{"formula": "Heusler InCu2Zr", "case": "(110) facet, film 9.0 angstroms in thickness", "xc": "DFT (r2SCAN)", "electron work function [eV]": 4.53}
{"formula": "GaIr2Ca2Si", "sg": "P4mm", "xc": "rev-vdW-DF2", "D(E) averaged from about 0.4 eV below to about 0.4 eV above EF [states/eV per atom]": 0.422}
{"formula": "AlGaSc2N4", "sg": "P2/m", "case": "tin replacing aluminum (SnAl), site fraction 1/4", "xc": "hybrid DFT (HSE06)", "computed maximum gap around the Fermi energy [eV]": 2.445, "computed HOMO-LUMO energy gap ΔEHL [eV]": 0.000}
{"formula": "Cd2MgO3", "sg": "Cc", "case": "(010) facet, film 15.6 angstroms in thickness", "xc": "DFT-PBEsol", "γ_surf [J/m^2]": 1.05}